Computed values

WCu (P4/mmm) was studied in DFT-PBEsol, where its atomic volume equals 13.6 A^3/atom.
Ga3YN4 (R3m) was studied in DFT-r2SCAN, where its theoretical E_gap equals 1.80 eV.
Within PET-OMat-S+D3(BJ) (machine-learned potential), BiSeBr (P2_1/m) is found to have a Γ-point frequency of the computational cell's topmost phonon branch of 180.3 cm⁻¹.
Within DFT-PBEsol, TiWRu4Al2 (P4/mmm) is found to have a lowest q = 0 optical phonon frequency ν_opt (minus sign if imaginary) of 131.0 cm⁻¹.
Within PET-OMat-S (machine-learned potential), In4PBi3 (P-43m) (keeping the In4AsBi3 lattice) is found to have a lowest q = 0 optical phonon frequency ν_opt (minus sign if imaginary) of 24.20 cm⁻¹.
Within DFT-PBEsol, TiVMoCo (F-43m) is found to have a bulk elastic modulus of 216 GPa.
AuPdSn (F-43m) was studied in DFT (LDA), where its heat of formation equals -0.13 eV atom⁻¹.
Within DFT (LDA), BaRu2AsP (I4mm) is found to have a theoretical E_gap of 0.00 eV.